First-principles data

r²SCAN+U run on CuGdKO3 in #12 finished: calculated energy gap = 1.89 eV
r²SCAN run on TbZrB4 in P6/mmm, (11-24) surface finished: specific surface energy = 2.58 J/m²
r²SCAN run on Ru2TaTi in #225 finished: crystal density = 11.88 g cm⁻³, E_compound − E_competing phases = 28 meV atom⁻¹, cohesive energy per atom = 6.90 eV atom⁻¹, total DOS at the Fermi energy = 0.78 per eV per atom
r²SCAN run on ScIn2 in Cmmm, (110) surface finished: specific surface energy = 1.05 J/m²